DFT results

The (210) surface of PdSnSe [P213] was studied in r2SCAN+rVV10, where its work function equals 4.96 eV.

The (100) surface of La3B2N4 [Immm] was studied in r2SCAN, where its work function equals 3.01 eV.

Within r2SCAN, the (1 3 0) facet of orthorhombic Hf4GaC2 [Cmcm] is found to have a work function of 3.93 eV.

Within r2SCAN, the (1 1 0) facet of orthorhombic Sr2ZnSi3 [Fmmm] is found to have a work function of 3.40 eV.